Formula; Symmetry; System; Method; Remark; Result; measured
high-temperature tetragonal La2NiO4; -; -; r²SCAN+rVV10; doubtful: it includes the strain energy of another functional's geometry; formation enthalpy -3.09 eV atom⁻¹; -
WCo3Al2; P4/mmm; -; TM; -; atomic volume 11.7 Å3/atom; -
NaCl-type scandium monophosphide; -; -; PBEsol; -; density of electronic states g(E) within roughly 0.2 eV on either side of the Fermi level 0.131 states/eV per atom; -
LaReIn5; P4/mmm, no. 123; -; r²SCAN+SOC; -; density of electronic states g(E) within roughly 0.2 eV on either side of the Fermi level 0.473 states/eV per atom; -
Ga2S2Se; R-3m; on the lattice of Sc2S2Se; rev-vdW-DF2; -; theoretical bandgap 0.00 eV; -
RhCu7; P-6m2; at 7.5 GPa; MACE-MPA-0 (machine-learned potential); -; atomic volume 12.9 Å3/atom; -
SnBr2I2; C2/c, no. 15; at 2 gigapascals; r²SCAN+D3(BJ); -; theoretical smallest direct gap 2.224 eV; -
RaCrS2; P4/nmm, no. 129; ε_biax = +4.5% in the (001) plane, all other strains zero; LDA; -; theoretical bandgap 0.00 eV; -
FeCo8; I4/mmm, no. 139; uniaxial [110] strain of -2%; PBEsol; -; "cell parameter a 7.337 Å; unit-cell edge length c 3.501 Å; density 9.294 g cm⁻³; nearest-neighbor distance averaged over all atoms 2.420 Å; minimum distance from Co to its nearest neighbors 2.410 Å; maximum first-shell bond length around cobalt 2.495 Å"; -
U2Rh2Sn; P4/mbm; -; PET-OMat-S (machine-learned potential); -; atomic volume 20.7 Å3/atom; -
Au2InBi; Pmmm, no. 47; -; PET-OMat-S (machine-learned potential); -; softest optical mode frequency at q = 0 (negative if unstable) 22.78 1/cm; -
C12H20CoN2O12; C2/m, no. 12; at 0.5 gigapascals; HSE06; -; maximum spin magnetic moment on a single atom 2.767 Bohr magnetons; -
Ruddlesden–Popper Sr4Cr3O10; -; -; r²SCAN; not the ground state; electron spin polarization in an energy window around EF 99.87 %; -
BeCu2I4; I-42m, no. 121; -; HSE06; -; "second-order elastic constant C33 35.32 GPa; second-order elastic constant C44 18.38 GPa; Voigt-Reuss-Hill Poisson ratio ν_VRH 0.262; longitudinal wave velocity of the polycrystalline aggregate 2.778 km s⁻¹; polycrystalline shear wave velocity 1.578 km s⁻¹; Debye temperature from elastic constants 167.1 K"; -
NbNi2; Fd-3m, no. 227; -; PET-OMat-S (machine-learned potential); -; "G_VRH 85.50 GPa; Young's modulus (Voigt–Reuss–Hill average) 224.2 GPa; second-order elastic constant C11 298.0 GPa; second-order elastic constant C12 147.8 GPa; second-order elastic constant C44 93.25 GPa; Voigt-Reuss-Hill Poisson ratio ν_VRH 0.311"; -
Ce2FeRuSi2; P-4m2, no. 115; -; PBEsol; -; formation enthalpy -0.66 eV atom⁻¹; -
CH2ClI; Pna21, no. 33; (001)-plane biaxial strain: +1%; r²SCAN+D3(BJ); -; directionally averaged hole effective mass (harmonic mean) 2.800 m_e; -
Mg2ScPd3; P4/mmm, no. 123; -; PET-OMat-S (machine-learned potential); -; formation enthalpy -0.79 eV atom⁻¹; -
titanium (Ti); R-3m, no. 166; +1.6% strain along the [1-100] axis, no transverse cell relaxation; PBEsol; -; theoretical bandgap 0.00 eV; unstrained Ti (hexagonal): band gap 0 eV (a metal, no gap)
hexagonal lanthanum(III) oxide; -; uniaxial [11-20] strain of +1%; WC; -; theoretical smallest direct gap 3.862 eV; La2O3 (C-form, Ia-3): optical gap 5.6 eV (film, onset of strong absorption, UV absorption edge)
NbMo2SiC4; P3m1, no. 156; P3m1 ordering, 30% unlike pairs; PBEsol; -; "density of electronic states g(E) within roughly 0.4 eV on either side of the Fermi level 0.527 states/eV per atom; energy relative to the P3m1 ordering with 20% unlike pairs 16.15 meV per atom"; -
MnN; I4/mmm; +1% biaxial strain in the (001) plane; PBEsol+SOC; -; "density of electronic states g(E) within roughly 0.4 eV on either side of the Fermi level 0.517 states/eV per atom; maximum spin magnetic moment on a single atom 2.941 Bohr magnetons; largest single-atom μ_orb (magnitude) 0.003 Bohr magnetons"; unstrained MnN (θ, tetragonally distorted rocksalt, I4/mmm): ordered moment 3.3 μB (for Mn, 298 K, neutron powder diffraction)
ScNbBi; I4/mmm, no. 139; -; PET-OMAD-S (machine-learned potential); -; "G_VRH 41.57 GPa; Young's modulus (Voigt–Reuss–Hill average) 108.7 GPa; second-order elastic constant C11 127.1 GPa; second-order elastic constant C12 93.22 GPa; second-order elastic constant C13 56.28 GPa; second-order elastic constant C33 184.6 GPa"; -
Zr3NbGa2C2; P-6m2, no. 187; -; r²SCAN; -; formation enthalpy -0.81 eV atom⁻¹; -
TiCo3Al5; Imm2, no. 44; -; SevenNet-l3i5 (machine-learned potential); doubtful: it relaxed to a cell whose proportions differ from the given one's by over 8%; B0 96 GPa; -
alpha-nitrogen (N); -; at 8 gigapascals; rev-vdW-DF2; -; atomic volume 13.0 Å3/atom; -
Ag2PdO2; Immm, no. 71; (010)-plane biaxial strain: +2%; HSE06; -; theoretical smallest direct gap 2.262 eV; -
AgCu; R-3m; +1.5% uniaxial strain along [0001], other dimensions held; PBEsol; -; "density of electronic states g(E) within roughly 0.2 eV on either side of the Fermi level 0.287 states/eV per atom; mean magnitude of the group velocity on the Fermi surface 12.15 10⁵ m/s; strain energy per atom 2.281 meV per atom; uniaxial tensile stress (negative in compression) 3.349 GPa"; -
HfNiGe2; Pmn21; -; PET-OMAD-S (machine-learned potential); -; atomic volume 15.6 Å3/atom; -
ordered AuGaS1.5Te0.5; C2, no. 5; -; MACE-MPA-0 (machine-learned potential); without LO-TO splitting; top zone-centre optical mode 289 1/cm; -
RePt2SSe5; P3m1, no. 156; -; r²SCAN+rVV10; doubtful; atomic volume 20.9 Å3/atom; -
MgCd3Zn2Te6; Cm, no. 8; -; r²SCAN; -; electron band mass 0.12 m_e; -